Computed values

According to LAK on r2SCAN geometries, an In atom (neighbours O at 2.02, 2.06, 2.15, 2.15 and 2.34 Å; nearest metal Ga at 3.11 Å; 4.47 Å from the defect) at an O vacancy (charge +1; the missing O was bonded to 1 Ga and 3 Zn; nearest metals Ga at 1.8 Å, Zn at 2.5 Å, Zn at 2.5 Å, Zn at 2.7 Å and Zn at 3.7 Å) in amorphous InGaZnO4 of low density (5.24 g/cm³) (remark: not checked against measurements; a learned potential made the glass; the isotropic part lacks core polarization; this form is never the stable one in HSE06) has an A_iso(¹¹⁵In) of 58.6 MHz, a weakest principal hyperfine coupling to the indium-115 nucleus of 54.8 MHz, a ¹¹⁵In hyperfine coupling tensor principal component (intermediate in magnitude) of 55.4 MHz and a ¹¹⁵In hyperfine coupling tensor principal component (largest in magnitude) of 65.7 MHz.